First-principles data

β-Li3VO4, O 1s core level, reference: IrO2, in space group 136
functional: r²SCAN
binding energy with respect to the top of the valence band: 527.75 eV
ΔBE: -2.25 eV
initial-state contribution to the binding energy shift: -4.05 eV
BE shift due to core-hole screening: 1.80 eV

In3AsP2 (Cc), holes
functional: r2SCAN+SOC
remark: The undoped crystal's own electrons and holes change the coefficient by 10 μV/K or more up to 10¹⁸ per cm³ at 900 K, and the second set's often at heavier doping and lower temperature too. Those values hang on the gap, and on giving electrons and holes the same relaxation time. r2SCAN usually makes a gap too narrow. HSE06 gives these bands a gap of 1.02 eV
Seebeck coefficient at room temperature and a carrier concentration of 1e+18 cm⁻³: 477 μV/K
Seebeck coefficient at room temperature and a carrier concentration of 1e+19 cm⁻³: 285 μV/K
Seebeck coefficient at room temperature and a carrier concentration of 1e+20 cm⁻³: 130 μV/K
Seebeck coefficient at room temperature and a carrier concentration of 1e+21 cm⁻³: 46 μV/K

monoclinic FePSe (#14)
functional: r2SCAN+SOC
remark: The undoped crystal's own electrons and holes change the coefficient by 10 μV/K or more up to 10¹⁹ per cm³ at 900 K, and the second set's often at heavier doping and lower temperature too. Those values, of which some even have their sign reversed, hang on the gap, and on giving electrons and holes the same relaxation time. r2SCAN usually makes a gap too narrow
Seebeck coefficient S (undoped, DOS scattering, 600 K): -500 μV/K
Seebeck coefficient S (undoped, DOS scattering, 900 K): -404 μV/K

AgHg2BS4 (Pmn21)
functional: r²SCAN
static dielectric constant: 18.2

orthorhombic Cs2AgI3 (#62)
functional: r2SCAN+rVV10
remark: without LO-TO splitting
top zone-centre optical mode: 116 cm^-1

orthorhombic ZnP2 (#33)
functional: r²SCAN
maximum longitudinal piezoelectric modulus e: 0.04 C m⁻²
longitudinal d_max: 0.3 pC/N
highest shear-mode piezoelectric charge coefficient: 0.6 pC/N
magnitude of d_h: 0.5 pC/N
maximum longitudinal g coefficient: 3.9 mV m/N
max. coupling kt²: 0.0 %

PdP2O6 (Pmna), electrons
functional: HSE06+SOC
remark: The electrons are so heavy that they may hop rather than move in bands, which the calculation assumes
Seebeck coefficient at room temperature and a carrier concentration of 1e+18 cm⁻³: -725 μV/K
Seebeck coefficient at room temperature and a carrier concentration of 1e+19 cm⁻³: -527 μV/K
Seebeck coefficient at room temperature and a carrier concentration of 1e+20 cm⁻³: -330 μV/K
Seebeck coefficient at room temperature and a carrier concentration of 1e+21 cm⁻³: -140 μV/K

Ag2Ta4O11 (R-3c)
functional: r²SCAN
single-axis rms displacement u_rms (Ag, 298 K): 0.141 angstrom
single-axis rms displacement u_rms (Ta, 298 K): 0.069 angstrom
single-axis rms displacement u_rms (O, 298 K): 0.087 angstrom